Task: estimate the BEEF-vdW result for a Cl_S center in Y6ZnTe3S2 (space group #12) (1 out of 6).
Answer: density of states within about 0.4 eV of the Fermi level 0.451 states/eV per atom

Task: estimate the hybrid DFT (HSE06) result for a Cu_Pd center (next to 1 Te) in Pd13Te3 (space group #227) (1 out of 26).
Answer: density of states within about 0.4 eV of the Fermi level 0.418 states/eV per atom

Task: estimate the r2SCAN+D3(BJ) result for Chevrel phase CaMo6S8.
Answer: density of states within about 0.4 eV of the Fermi level 0.511 states/eV per atom

Task: estimate the EV93 result for a neutral Ag interstitial in Au8AgIn2 (space group Immm) (33-atom cell).
Answer: density of states within about 0.4 eV of the Fermi level 0.308 states/eV per atom

Task: estimate the DFT (r2SCAN) result for In substituting for Ge in Ni5GeSi (space group P4/mmm) (1 in 4).
Answer: density of states within about 0.4 eV of the Fermi level 0.591 states/eV per atom

Q: What does hybrid DFT (HSE06) give for a Vac_Ga^× center in Ru3GaAl2 (space group #65) (24-atom simulation cell)?
A: The density of states within about 0.4 eV of the Fermi level is 0.707 states/eV per atom.

Q: What does AM05 give for a Vac_Mg^× center (8-fold site) in Mg3Pd4Al2 (space group #164) (36-atom simulation cell)?
A: The density of states within about 0.4 eV of the Fermi level is 0.393 states/eV per atom.

Q: What does DFT (PBEsol) give for a Pd_Pt center in YPt2Ge (space group #194) (1 out of 16)?
A: The density of states within about 0.4 eV of the Fermi level is 0.400 states/eV per atom.

Q: What does DFT (r2SCAN) give for an Au_Cu center (3-fold site) in Ba3Cu4Sb4 (space group #2) (1 out of 12)?
A: The density of states within about 0.4 eV of the Fermi level is 0.227 states/eV per atom.

Task: estimate the DFT (r2SCAN) result for Sr5Ga5Bi (space group #187).
Answer: density of states within about 0.4 eV of the Fermi level 0.274 states/eV per atom

Task: estimate the DFT (r2SCAN) result for a Ni_Al center (4-fold site) in La2PdAl2 (space group #12) (1 out of 12).
Answer: density of states within about 0.4 eV of the Fermi level 0.736 states/eV per atom

Task: estimate the DFT (r2SCAN) result for Fe3C (space group Pnma).
Answer: density of states within about 0.4 eV of the Fermi level 0.575 states/eV per atom, spin polarisation near the Fermi level -39.50 % and largest spin moment on one atom 2.308 μB

Q: What does hybrid DFT (HSE06) give for Fe6Al2B (space group P-62m)?
A: The density of states within about 0.4 eV of the Fermi level is 0.259 states/eV per atom, the spin polarisation near the Fermi level is -50.89 % and the largest spin moment on one atom is 2.877 μB.

Task: estimate the DFT (r2SCAN) result for a B_C center in Sc2C (discandium carbide) (space group #164) (1 out of 9).
Answer: density of states within about 0.4 eV of the Fermi level 0.738 states/eV per atom

Q: What does DFT (PBEsol) give for MoRu5Co (space group #156)?
A: The density of states within about 0.4 eV of the Fermi level is 0.970 states/eV per atom, the spin polarisation near the Fermi level is -1.70 % and the largest spin moment on one atom is 1.202 μB.

Q: What does DFT (r2SCAN) give for Zr2Sn (space group P4/nmm)?
A: The density of states within about 0.4 eV of the Fermi level is 0.771 states/eV per atom.

Q: What does DFT-LDA give for an Ir_Pt center in RhPtCuAl (space group #216) (1 out of 8)?
A: The density of states within about 0.4 eV of the Fermi level is 0.529 states/eV per atom.

Q: What does r2SCAN+rVV10 give for a neutral Pt vacancy (site 1 of 3) in Ba2Pt4NiGe3 (space group P-4m2) (30-atom cell)?
A: The density of states within about 0.4 eV of the Fermi level is 0.743 states/eV per atom.

Q: What does rMS-RPBEl give for a Pd_Cu center in IrCoCuSi (space group #216) (1 out of 8)?
A: The density of states within about 0.4 eV of the Fermi level is 0.646 states/eV per atom.

Task: estimate the hybrid DFT (HSE06) result for Sc9Ga3O2 (space group #164).
Answer: density of states within about 0.4 eV of the Fermi level 0.715 states/eV per atom

Task: estimate the hybrid DFT (HSE06) result for ordered Sn0.5Ge0.5 (space group #194).
Answer: density of states within about 0.4 eV of the Fermi level 0.023 states/eV per atom

Q: What does optB86b-vdW give for La3Pt2NiIn3 (space group #157) (remark: doubtful: the average over energy may be far from the value at the Fermi level itself, and can even change the other way)?
A: The density of states within about 0.4 eV of the Fermi level is 0.681 states/eV per atom.

Task: estimate the BEEF-vdW result for a Pd_Cu center in ZrCo4Cu (space group #216) (1 out of 4).
Answer: density of states within about 0.4 eV of the Fermi level 1.197 states/eV per atom, spin polarisation near the Fermi level -67.11 %, net spin moment of the cell 19.61 μB and largest spin moment on one atom 1.387 μB

Task: estimate the DFT (PBEsol) result for Au substituting for Ru (next to 7 Al, 6 Ru and 1 Ta) in TaRu6Al5 (space group C2/m) (1 in 18).
Answer: density of states within about 0.4 eV of the Fermi level 0.552 states/eV per atom

Q: What does DFT (r2SCAN) give for a Fe_Ni center in Zr2NiGe2 (space group #12) (1 out of 6)?
A: The density of states within about 0.4 eV of the Fermi level is 0.505 states/eV per atom.

Q: What does DFT (r2SCAN) give for Nb substituting for Zr in Zr2TiIn (space group P4/mmm) (1 in 16)?
A: The density of states within about 0.4 eV of the Fermi level is 1.054 states/eV per atom.

Task: estimate the OFR2 result for In2Te3 (indium sesquitelluride) (space group #167) (remark: doubtful).
Answer: density of states within about 0.4 eV of the Fermi level 0.320 states/eV per atom

Task: estimate the DFT (PBEsol) result for a Si_Ga center in GaAl2C (space group #194) (dopant: Si, 12.5%).
Answer: density of states within about 0.4 eV of the Fermi level 0.245 states/eV per atom

Q: What does DFT-LDA give for CoNi5S8 (space group #119)?
A: The density of states within about 0.4 eV of the Fermi level is 0.610 states/eV per atom.

Task: estimate the DFT (r2SCAN) result for Au5Ag (space group #123).
Answer: density of states within about 0.4 eV of the Fermi level 0.279 states/eV per atom

Task: estimate the SG4 result for Mg2AgPd3Zn2 (space group #69).
Answer: density of states within about 0.4 eV of the Fermi level 0.327 states/eV per atom and energy of mixing from MgAg2Zn and MgPd2Zn in the P4/mmm structure 18.36 meV/atom

Task: estimate the rMS-RPBEl result for Mn substituting for Ag in AgInSe2 (space group R-3m) (1 in 7).
Answer: density of states within about 0.4 eV of the Fermi level 0.215 states/eV per atom, spin polarisation near the Fermi level 12.69 %, net spin moment of the cell 4.955 μB and largest spin moment on one atom 4.324 μB